DFT results

Task: estimate the PW6B95-D3(BJ)//ωB97X-D3(BJ) result for the pre-reaction complex of the gas-phase oxidative addition Pt(CH<sub>3</sub>)<sub>2</sub>(CO) + CH<sub>3</sub>CH<sub>2</sub>I → Pt(C<sub>2</sub>H<sub>5</sub>)(CH<sub>3</sub>)<sub>2</sub>I(CO) (spin-zero state) (remark: not checked against measurements).
Answer: relative enthalpy at 298 K (vs. separated reactants) -74.8 kJ mol⁻¹

Task: estimate the rev-vdW-DF2 result for adsorbed BCl<sub>3</sub> on bare Nb(110) (adsorbed as the whole molecule, 0.81 per square nanometre) (remark: at best metastable, as a reacted form is lower in r2SCAN+rVV10).
Answer: shortest bond from adsorbate Cl to surface Nb 2.57 Å